Crystal  Case  Theory  Remark  Soft-mode frequency along c [cm-1]  Soft-mode share of the ionic permittivity along c
SrHfO₃ perovskite containing 1 hafnium vacancy and 2 oxygen vacancies per 8 formula units  stress-free P1 cell, most stable ordering found, pseudocubic frame with a ≤ b ≤ c  r2SCAN+rVV10  this method missed its lab check  246  0.14